Simulation summary

DFT (r2SCAN) predicts that CaNi4SbP2 (No. 123) has a V_zz at the Ca nucleus of -0.99 ×10²¹ V/m², a η of the EFG at Ca of 0.00, a magnitude of C_Q(Ca) of 0.972 MHz, a position of the highest-frequency peak in the calcium NQR spectrum of 0.208 MHz, a V_zz at the Ni nucleus of -2.80 ×10²¹ V/m² and a η of the EFG at Ni of 0.17.

DFT (r2SCAN) predicts that Sc8C3N (No. 166) has a V_zz at the C nucleus of 0.75 ×10²¹ V/m², a η of the EFG at C of 0.24, a V_zz at the N nucleus of 0.88 ×10²¹ V/m², a η of the EFG at N of 0.00, a magnitude of C_Q(N) of 0.435 MHz and a position of the highest-frequency peak in the nitrogen NQR spectrum of 0.326 MHz.